First-principles data

r2SCAN+rVV10 run on Ge(100)-(2×1):Br with one Br on each dimer atom, etch step (*Ge)GeBr3 + F(g) → *Ge• + GeBr3F(g) (F• breaking the last Ge-Ge back bond; once the site has reacted with 2 Br2), A = 1.28 nm² per surface cell (remark: includes the strain of a crowded layer) finished: germanium-fluorine distance in the transition-state geometry, for the bond that forms = 2.45 angstrom, r‡(Ge-Ge), bond cleaved in the reaction = 2.68 angstrom, lower bound on the imaginary frequency of the transition state = 109 cm⁻¹
DFT (PBEsol) run on CsCl-type IrAl(110) / 15.8 O atoms nm⁻² / CsCl-type IrAl(110), written bottom/top, parallel close-packed rows (remark: the same calculation in r2SCAN missed its lab check; an idealized interface; the parted faces rebuild; a lower structure may exist) finished: W_sep at the weakest cut = 1.49 J m-2
ωB97M-V//r2SCAN+rVV10 run on hydroxyl-covered β-Ga2O3(010) surface bearing 5.8 terminal and 5.8 bridging OH groups nm⁻², reaction O-H* + Ga(tBu)3 → O-Ga(tBu)2* + isobutane (first ligand exchange), lateral cell area of 1.37 nm² (remark: r2SCAN+rVV10 missed its lab check on barriers; a lower path may exist) finished: transition-state energy relative to the adsorbed state = 1.15 eV, energy of the transition state above the separated reactants = -0.11 eV, ΔE‡_rev (adsorbed products) = 2.44 eV, maximum uphill energy along the full pathway through desorption, from any state to any later one = 1.15 eV
r2SCAN meta-GGA run on O_i in amorphous InGaZnO4 generated with a cooling rate of 3 K/ps, at a site where it rests at charge 0 as a peroxide ion, with O bonded to In at 2.19 Å, In at 2.22 Å, Zn at 2.26 Å, and O bonded to Ga at 2.10 Å, Zn at 2.11 Å, Fermi level at the conduction band minimum, against ½O2 (remark: a learned potential made the glass; not checked against measurements, and a related check on crystals missed; one site in one model) finished: formation energy at charge -2 = -1.07 eV
r2SCAN+rVV10 run on (101)-oriented alpha-cristobalite SiO2 with 4.9 Q3 Si-OH surface sites per nm², band of the bend of OH bonded to Hf and Sn (mixed with the bend of OH bonded to Si; the higher in wavenumber of 2 such; one mode per cell) at the reacting site after the step Sn-O-H* + HfCl4 → Sn-O-HfCl3* + HCl (earlier: SnCl4 binds at O-H and loses Cl as HCl, then H2O replaces the grafted group's Cl with OH, releasing HCl (three times)), A_cell = 1.6 nm² (remark: not checked against measurements; the product may have lower forms) finished: IR intensity per cell with the field normal to the surface = 0.0 km/mol
r2SCAN meta-GGA run on Sc diffusion along the coincidence interface of Rh(111) with Al-terminated α-Al2O3(0001), 3:1 coincidence cell, rotation angle 30°, Al2O3 strained by -2.2% and -2.2% (remark: this method missed its lab check; an idealized interface; the cell's two interfaces act on each other across the thin layer) finished: segregation energy relative to the most stable site in bulk Rh (negative = favourable) = -1.36 eV
CCSD(T)//ωB97X-D3(BJ) run on gas-phase electron-impact dissociative ionization e + FeF2(CO)2 → FeF(CO)2⁺ + F + 2e (remark: not checked against measurements) finished: thermochemical threshold at 0 K = 12.26 eV
r2SCAN molecular dynamics run on clean Mo(110), one impact of a neutral 25 eV He atom, perpendicular incidence, nominal impact point 0.1 Å from the topmost Mo, incidence axis 0.10 Å from Mo in the top layer and 1.47 Å from Mo 2.1 Å below that layer, T_s = 0 K, depth zero at the host's topmost atom and increasing into the bulk (remark: one trajectory, not a mean) finished: E_kin of the projectile at 0.4 fs = 24.98 eV, E_kin of the projectile at 2.2 fs = 24.92 eV, E_kin of the projectile at 4.1 fs = 24.77 eV, E_kin of the projectile at 6 fs = 22.73 eV, E_kin of the projectile at 8.5 fs = 0.29 eV, E_kin of the projectile at 9.6 fs = 11.66 eV